Simulation summary

When Sc3RhSi3 (C2/m) is calculated with r2SCAN, the shear modulus is 77.0 GPa, the Young's modulus is 191 GPa, the Poisson ratio is 0.24, the density is 4.40 g/cm³, the hydrostatic bulk modulus is 122 GPa and the universal anisotropy index is 0.13.